DFT results

crystal  case  functional  result
polar orthorhombic (Pca21) Hf0.25Zr0.75O2  stress-free, one quasi-random Zr24Hf8O64 cell  r²SCAN+rVV10  crystal volume per cation-sublattice site 33.69 Å^3; average anion off-centering along the polar direction, relative to the fluorite sites 0.288 angstrom
rock salt Ga0.75Sc0.25N with B on 8.33% of the cation sites  stress-free, one quasi-random Ga32Sc12B4N48 cell  r²SCAN+rVV10  crystal volume per cation-sublattice site 20.53 Å^3
scandium-doped AlN, hexagonal BN-like polymorph with planarity enforced, 4.17% cation-site doping  stress-free, one quasi-random Al46Sc2N48 cell  r²SCAN+rVV10  crystal volume per cation-sublattice site 19.67 Å^3; ratio of the c to the a lattice parameter 1.255
rocksalt (RS) GaN supercell with substitutional doping of 4.17 Zn per 100 cations and 4.17 O per 100 anions  stress-free, one quasi-random Ga46Zn2N46O2 cell  r²SCAN+rVV10  crystal volume per cation-sublattice site 18.71 Å^3